GGA-PBE predicts that a neutral interstitial O atom (O_i) in NaCl-type tin monophosphide (pure-element reservoirs, 32-atom supercell) (remark: doubtful) has a defect formation energy of -1.16 eV. GGA-PBE predicts that Hg replacing Al (Hg_Al) in In2AlN3 (P3m1) (substituted fraction x = 1/4) has a largest spin moment on one atom of 0.077 μB. HSE06 hybrid DFT gives CaPbHfTiO6 (Pm) (remark: doubtful: it includes the strain energy of another functional's geometry) an energy of mixing from CaPbTi2O6 and CaPbHf2O6 in the Pmm2 structure of 9.841 meV/atom. GGA-PBE gives CsK3Ag2Bi2 (Pm) a theoretical band gap of 0.65 eV. HSE06 hybrid DFT gives Cd4S2TeSe (Pm) a theoretical band gap of 1.14 eV. GGA-PBE predicts that a (100) slab of CoNiSi4 (C2/m) (12.3 Å thick layer) has a work function of 4.88 eV. HSE06+D3(BJ)-ATM gives a neutral vacancy on the Ga sublattice (V_Ga) (site 1 of 3) in GaAlN2 (Cm) (calculated in a cell of 36 atoms) a theoretical widest gap near the Fermi level of 2.044 eV, a theoretical gap between filled and empty levels of 0.795 eV, a net spin moment of the cell of 3 μB and a largest spin moment on one atom of 0.526 μB. When bulk CrTe (B8_1 (NiAs type), P63/mmc) is measured, the band gap is 0 eV (metallic, no gap). r2SCAN meta-GGA predicts that the (10-10) surface of NiAs-type CrTe (P63/mmc) (3.5 Å film) has a theoretical band gap of 0.00 eV.